Formula; Space group; Case; Theory; Remark; Result
silver tin gallium fluoride (AgSnGaF6); P312, No. 149; (11-20) plane strained biaxially by -3%; PBEsol; -; "energy relative to the unstrained cell 1.313 meV/atom; mean in-plane stress, positive in tension -0.429 GPa"
tungstenite (tungsten disulfide); P63/mmc, No. 194; uniaxially strained by -4.5% along [1-100], zero transverse strain; r2SCAN+D3(BJ); -; "energy relative to the unstrained cell 32.67 meV/atom; uniaxial stress, positive in tension -13.44 GPa"
BCu2GaS4; I-4, No. 82; uniaxially strained by +4.5% along [100], zero transverse strain; PET-OMAD-S+D3(BJ) (machine-learned potential); -; "energy relative to the unstrained cell 13.72 meV/atom; uniaxial stress, positive in tension 6.189 GPa"
magnesium cadmium zinc oxide (Mg2CdZnO4); P-4m2, No. 115; under uniaxial strain of +1% in the [001] direction; SevenNet-0 (machine-learned potential); -; "energy relative to the unstrained cell 0.200 meV/atom; uniaxial stress, positive in tension 0.484 GPa"
lithium iridium telluride (LiIrTe2); P-3m1, No. 164; +6.75% shear deformation between [11-20] and [1-100]; BEEF-vdW; -; "energy relative to the unstrained cell 15.05 meV/atom; shear stress 3.179 GPa"
scheelite-type lutetium orthovanadate; -; (110) plane strained biaxially by -2.4%; PBEsol; -; "energy relative to the unstrained cell 8.623 meV/atom; mean in-plane stress, positive in tension -4.912 GPa"
AsBi2PSc4; P2/m, No. 10; +5.4% shear deformation between [010] and [001]; SevenNet-0 (machine-learned potential); -; "energy relative to the unstrained cell 4.070 meV/atom; shear stress 0.993 GPa"
Se2Te; C2/m, No. 12; (100) plane strained biaxially by -3%; rev-vdW-DF2; -; "energy relative to the unstrained cell 12.51 meV/atom; mean in-plane stress, positive in tension -2.210 GPa"
moganite (silica); -; (100) plane strained biaxially by -1.5%; BKS (force field); doubtful; "energy relative to the unstrained cell 2.451 meV/atom; mean in-plane stress, positive in tension -1.941 GPa"
intermetallic Nb3Co2Cu; P-3m1, No. 164; under uniaxial strain of -1% in the [11-20] direction; MACE-MPA-0 (machine-learned potential); -; "energy relative to the unstrained cell 0.559 meV/atom; uniaxial stress, positive in tension -1.133 GPa"
Al5BiP3Sb; R3m, No. 160; +5.4% shear deformation between [1-100] and [0001]; PET-MAD-S 1.6 (machine-learned potential); -; "energy relative to the unstrained cell 6.514 meV/atom; shear stress 1.607 GPa"
magnesium zinc oxide (MgZnO2); P4/nmm, No. 129; (001) plane strained biaxially by -3%; PET-OMat-S (machine-learned potential); -; "energy relative to the unstrained cell 15.00 meV/atom; mean in-plane stress, positive in tension -8.802 GPa"
Hg2ZnSeTe2; Imm2; -1.2% uniaxial strain along [100]; r2SCAN; -; "energy relative to the unstrained cell 0.666 meV/atom; uniaxial stress, positive in tension -0.576 GPa"
Cd3Se2Te3Zn2; Imm2, No. 44; (010) biaxial strain, ε_∥ = +2%, ε_⊥ = 0; Stillinger-Weber (force field); -; "energy relative to the unstrained cell 8.341 meV/atom; mean in-plane stress, positive in tension 2.243 GPa"
P3S2TeY6; C2/m, No. 12; +3.38% shear deformation between [100] and [010]; PET-OMAD-S (machine-learned potential); -; "energy relative to the unstrained cell 4.239 meV/atom; shear stress 1.825 GPa"
Pb2MgSnSe4; P2/m; +1.5% uniaxial strain along [010]; r2SCAN+rVV10+SOC; -; "energy relative to the unstrained cell 1.128 meV/atom; uniaxial stress, positive in tension 0.921 GPa"
zirconium tin platinum sulfide (ZrSnPtS6); P3m1, No. 156; +1.5% shear deformation between [1-100] and [0001]; optPBE-vdW; -; "energy relative to the unstrained cell 0.136 meV/atom; shear stress 0.123 GPa"
Al4As3GaP2; I-4m2, No. 119; under uniaxial strain of -0.75% in the [110] direction; PET-OMat-S (machine-learned potential); -; "energy relative to the unstrained cell 0.263 meV/atom; uniaxial stress, positive in tension -0.535 GPa"
SrPtTeO6; P312; -1.5% biaxial strain in the (0001) plane; LDA; -; "energy relative to the unstrained cell 5.581 meV/atom; mean in-plane stress, positive in tension -4.287 GPa"
niobium diphosphide (NbP2); C2/m, No. 12; (001) plane strained biaxially by +0.5%; PBEsol; -; "energy relative to the unstrained cell 0.775 meV/atom; mean in-plane stress, positive in tension 1.585 GPa"
aluminium vanadate (AlVO4); F-43m, No. 216; (001) plane strained biaxially by -1%; CHGNet 0.3.0 (machine-learned potential); -; "energy relative to the unstrained cell 0.594 meV/atom; mean in-plane stress, positive in tension -0.457 GPa"
AlAs2Ga2N; Imm2, No. 44; under uniaxial strain of +0.75% in the [100] direction; PBEsol; -; "energy relative to the unstrained cell 0.459 meV/atom; uniaxial stress, positive in tension 1.066 GPa"
silver copper titanium telluride (Ag2Cu2TiTe4); I-42m, No. 121; (001) plane strained biaxially by +0.75%; PBEsol; -; "energy relative to the unstrained cell 0.579 meV/atom; mean in-plane stress, positive in tension 0.483 GPa"
scandium gallium aluminum nitride (ScGaAl2N4); P3m1, No. 156; under uniaxial strain of -1.5% in the [0001] direction; PBEsol; -; "energy relative to the unstrained cell 1.982 meV/atom; uniaxial stress, positive in tension -3.383 GPa"